crystal  case  method  remark  result
disordered RuO₂ layer on Ru(0001), with 3.8 OH per nm² (a model of ruthenium's native oxide)  reaction Ru(chd)(CO)3 → Ru(chd)(CO)2* + CO (Ru(chd)(CO)3 = tricarbonyl(1,3-cyclohexadiene)ruthenium), 1.57 nm² periodic slab model  r2SCAN+rVV10  a structure isn't fully relaxed; one patch of a glass that a learned potential made; other bonds change too  Bader partial charge on the reacting O atom in the transition-state structure -0.86 e; Bader partial charge on the reacting Ru atom in the transition-state structure 0.92 e; Bader partial charge on the reacting C atom in the transition-state structure 1.19 e
Ru(0001) (clean surface)  reaction [C6H6O3P]* + Ru(tmm)(CO)3 → [C6H6O3P]Ru(tmm)(CO)2* + CO (Ru(tmm)(CO)3 = tricarbonyl(trimethylenemethane)ruthenium) at a full inhibitor layer of phenylphosphonic acid (bound by PhPO3H2 → PC6H6O3* + ½ H2; 1.9 per nm²), 1.57 nm² periodic slab model  r2SCAN+rVV10  -  Bader partial charge on the reacting O atom in the transition-state structure -1.41 e; Bader partial charge on the reacting Ru atom in the transition-state structure 0.89 e; Bader partial charge on the reacting C atom in the transition-state structure 1.09 e
β-Si3N4(0001) with 6.0 OH and 6.0 NH per nm², carrying the product of O-H* + Ru(cymene)(chd) → O-Ru(cymene)(chd·H)*  reaction Ru(cymene)(chd·H)* + H2 → RuH(cymene)(chd·H)* + H* (with that H on an atom that held the fragment), 1.50 nm² periodic slab model  r2SCAN+rVV10  the slab has a lower form  Bader partial charge on the reacting O atom in the transition-state structure -1.57 e; Bader partial charge on the reacting Ru atom in the transition-state structure 0.85 e
amorphous SiO2 with 4.1 OH per nm², carrying the product of O-H* + Mo(MeCp)(CO)2(NO) → O-Mo(CO)2(NO)* + MeCpH  reaction Mo(CO)2(NO)* + H2 → MoH(CO)2(NO)* + H* (with that H on an atom that held the fragment), 1.45 nm² periodic slab model  r2SCAN+rVV10  one patch of a glass that a learned potential made; the slab has a lower form  Bader partial charge on the reacting O atom in the transition-state structure -1.48 e; Bader partial charge on the reacting Mo atom in the transition-state structure 1.65 e